HSE12s run on CoNi2Al2, (001) slab, ~7 Å thick, indexed on the ordered crystal's axes, outermost Ni replaced by Pt finished: density of states within about 0.2 eV of the Fermi level = 0.229 states/eV per atom
r2SCAN run on Y2Ir3Ga (P63/mmc), (10-10) surface, 4.7 Å film finished: density of states within about 0.2 eV of the Fermi level = 0.831 states/eV per atom
HSE06 run on ScPd5Zn4(1 1 0) surface (No. 123), 9.0-Å-thick slab finished: density of states within about 0.2 eV of the Fermi level = 0.272 states/eV per atom
HSE06 run on Y3PSe2, (10-10) slab, film thickness ~14 Å, {211}-oriented with respect to the parent cubic axes finished: density of states within about 0.2 eV of the Fermi level = 0.314 states/eV per atom
HSE06 run on Mg3Ga2Al(0 1 0) surface (No. 72), 21.3-Å-thick slab (remark: doubtful) finished: density of states within about 0.2 eV of the Fermi level = 0.269 states/eV per atom
r2SCAN+SOC run on Au3Cu2Zn3(10-10) surface (No. 189), 18.1-Å-thick slab finished: density of states within about 0.2 eV of the Fermi level = 0.309 states/eV per atom
GAM run on Ir2O2F3, (001) slab, ~11 Å thick, indexed on the ordered crystal's axes, outermost F replaced by Cl (remark: doubtful: the cells may be in different spin or electronic states, so their differences needn't come from the stated change) finished: density of states within about 0.2 eV of the Fermi level = 0.490 states/eV per atom
WC run on RhPt2Ge4(0 1 0) surface (No. 12), 5.0-Å-thick slab finished: density of states within about 0.2 eV of the Fermi level = 0.476 states/eV per atom
WC run on Hf2ZrIn3(0 1 0) surface (No. 65), 6.6-Å-thick slab finished: density of states within about 0.2 eV of the Fermi level = 1.084 states/eV per atom
PBEsol run on Y2Pd2In(1 0 0) surface (No. 127), 3.8-Å-thick slab finished: density of states within about 0.2 eV of the Fermi level = 0.749 states/eV per atom
AM05 run on ScAg4 (I4/m), (110) surface, 4.6 Å film (remark: doubtful) finished: density of states within about 0.2 eV of the Fermi level = 0.549 states/eV per atom
rMS-RPBEl run on ScPtSn, (110) slab, thickness ≈ 9 Å, Pd substituted for the outermost Pt finished: density of states within about 0.2 eV of the Fermi level = 0.720 states/eV per atom
HSE06 run on TiNb2N3(11-20) surface (No. 187), 5.8-Å-thick slab finished: density of states within about 0.2 eV of the Fermi level = 0.406 states/eV per atom
PBEsol run on Fe2Co2Ni(1 1 0) surface (No. 107), 6.9-Å-thick slab finished: density of states within about 0.2 eV of the Fermi level = 1.161 states/eV per atom, spin polarisation near the Fermi level = -62.99 %, largest spin moment on one atom = 2.921 μB
PBEsol run on YPt4Ge, (001) film, about 14 Å thick (on the ordered crystal's own axes), with Sc for the outermost Y finished: density of states within about 0.2 eV of the Fermi level = 0.442 states/eV per atom
r2SCAN run on Zr2InN (No. 63) finished: density of states within about 0.2 eV of the Fermi level = 0.534 states/eV per atom
r2SCAN run on Ra2Sn(1 1 0) surface (No. 225), 9.0-Å-thick slab (remark: doubtful) finished: density of states within about 0.2 eV of the Fermi level = 0.496 states/eV per atom
PBEsol run on Ca3Ir2B(1 0 0) surface (No. 15), 9.0-Å-thick slab finished: density of states within about 0.2 eV of the Fermi level = 0.546 states/eV per atom
HSE03 run on EuPd3, (111) slab, thickness ≈ 7 Å, La substituted for the outermost Eu finished: density of states within about 0.2 eV of the Fermi level = 0.545 states/eV per atom, spin polarisation near the Fermi level = 31.40 %, largest spin moment on one atom = 6.267 μB
PBEsol run on Sr4S3(10-11) surface (No. 166), 3.6-Å-thick slab finished: density of states within about 0.2 eV of the Fermi level = 0.450 states/eV per atom
r2SCAN run on Y6MoSb2 (P-62m) finished: density of states within about 0.2 eV of the Fermi level = 0.585 states/eV per atom
r2SCAN run on Mg5Rh4Ga2(0 0 1) surface (No. 2), 7.5-Å-thick slab finished: density of states within about 0.2 eV of the Fermi level = 0.415 states/eV per atom
rev-vdW-DF2 run on ZrPd2Si2(0 1 0) surface (No. 36), 16.8-Å-thick slab finished: density of states within about 0.2 eV of the Fermi level = 0.487 states/eV per atom
HSE06 run on La4Sc (I4/mmm), (110) surface, 7.7 Å film finished: density of states within about 0.2 eV of the Fermi level = 1.423 states/eV per atom
PBEsol run on MgZrRh (P4/nmm), (100) surface, 16.2 Å film finished: density of states within about 0.2 eV of the Fermi level = 0.657 states/eV per atom
LDA run on Ti2AlO5(0 0 1) surface (No. 63), 9.7-Å-thick slab finished: density of states within about 0.2 eV of the Fermi level = 0.505 states/eV per atom
HSE06 run on Zr5NO2 (C2/c), (110) surface, 9.8 Å film finished: density of states within about 0.2 eV of the Fermi level = 0.442 states/eV per atom
r2SCAN run on Co3Pd, (0001) slab, thickness ≈ 8 Å finished: density of states within about 0.2 eV of the Fermi level = 0.615 states/eV per atom, spin polarisation near the Fermi level = -61.89 %, largest spin moment on one atom = 2.053 μB
WC+SOC run on Au2Al, (001) slab, thickness ≈ 11 Å, Zn substituted for the outermost Au finished: density of states within about 0.2 eV of the Fermi level = 0.412 states/eV per atom
optB88-vdW run on Sc4Pd2Ag, (0001) slab, around 15 Å in thickness, indices relative to the ordered structure's axes finished: density of states within about 0.2 eV of the Fermi level = 1.027 states/eV per atom
LDA run on Fe4CoGa2(0001) surface (No. 166), 11.6-Å-thick slab finished: density of states within about 0.2 eV of the Fermi level = 0.897 states/eV per atom, spin polarisation near the Fermi level = -10.90 %, largest spin moment on one atom = 2.535 μB
r2SCAN run on Ti3Ir2NiGa3(10-10) surface (No. 189), 18.4-Å-thick slab finished: density of states within about 0.2 eV of the Fermi level = 0.497 states/eV per atom